{"compound": "CoCd2", "space_group": "Fddd", "method": "PET-OMat-S (machine-learned potential)", "G_Hill [GPa]": 24.97, "E_VRH [GPa]": 67.00, "Poisson's ratio (Hill)": 0.342, "longitudinal acoustic velocity (polycrystalline average) [km/s]": 3.471, "speed of sound (shear waves, polycrystal) [km/s]": 1.703, "θD from the mean sound velocity [K]": 216.3}
{"compound": "orthorhombic TiNb2WSe8", "space_group": "No. 25", "method": "HSE06+D3(BJ)", "density of states N(E) averaged over approximately EF ± 0.4 eV [states/eV per atom]": 0.176, "spin polarization around the Fermi energy [%]": 20.07, "highest spin moment of any atom [Bohr magnetons]": 0.489}
{"compound": "monoclinic C6I6", "space_group": "No. 14", "system": "-0.75% equibiaxial strain in (001)", "method": "r2SCAN+D3(BJ)-ATM", "theoretical direct band gap [eV]": 1.394}
{"compound": "Mn7LiCu4", "space_group": "Pmm2", "method": "r2SCAN", "remark": "doubtful: it includes the strain energy of another functional's geometry", "E_form [eV per atom]": 0.36}
{"compound": "hexagonal Pd2Pb", "space_group": "No. 194", "method": "PBEsol", "volume per atom [Å³ per atom]": 17.5}
{"compound": "ScPt3Ge", "space_group": "P4mm", "method": "PET-OMat-S (machine-learned potential)", "bulk modulus K [GPa]": 122}
{"compound": "tetragonal FeRh3Al2", "space_group": "No. 123", "system": "-2.4% equibiaxial strain in (001)", "method": "PBEsol", "(001) out-of-plane strain [%]": 2.987}
{"compound": "cubic Cr7Ge", "space_group": "No. 200", "system": "+2% equibiaxial strain in (111)", "method": "r2SCAN", "density of states N(E) averaged over approximately EF ± 0.2 eV [states/eV per atom]": 0.771, "strain energy Es [meV per atom]": 10.10, "⟨σ∥⟩ (tension positive) [GPa]": 6.866}
{"compound": "monoclinic Ag2ZnSiS4", "space_group": "No. 7", "method": "PBEsol+D3", "effective mass of electrons [m0]": 0.20}
{"compound": "ScNi2", "space_group": "Fd-3m", "system": "-1% uniaxial strain along [001]", "method": "HSE06", "density of states N(E) averaged over approximately EF ± 0.2 eV [states/eV per atom]": 0.451}
{"compound": "cubic Ca6HfS8", "space_group": "No. 225", "system": "ε_[111] = +1.5%, uniaxial", "method": "HSE06", "theoretical direct band gap [eV]": 3.282, "orientationally averaged effective hole mass (harmonic average) [m0]": 0.669, "strain energy Es [meV per atom]": 1.215, "uniaxial tensile stress (negative in compression) [GPa]": 1.180}
{"compound": "trigonal Co3Zn2Ge", "space_group": "No. 164", "method": "PBEsol", "volume per atom [Å³ per atom]": 11.3}